Computed values

| formula | space group | system | theory | calculated band gap [eV] |
|---|---|---|---|---|
| Ba4SnGeBi4 | #8 | biaxially strained by +2.4% in the (010) plane | DFT-r2SCAN | 0.00 |
| NaAgMnTe2 | #8 | external pressure of 1 GPa | DFT-PBEsol | 0.54 |
| Zn2In2GaGe | #1 | biaxially strained by -0.8% in the (001) plane | DFT-r2SCAN | 0.00 |
| Ti6NiAl | Pm-3 | +0.5% biaxial strain in the (001) plane | DFT-HSE06 | 0.00 |
| AgAsF4 | P4/mmm | - | RS-DDH | 4.13 |
| Pb4Cd2O4BrCl3 | #1 | biaxially strained by -1.5% in the (010) plane | DFT-HSE06 | 3.30 |
| In12C2P3N | #1 | biaxially strained by -1.2% in the (001) plane | DFT-HSE06 | 0.00 |
| MgBe2Zn2S5 | #160 | R3m-ordered, unlike-pair fraction 10% | DFT-PBEsol | 2.48 |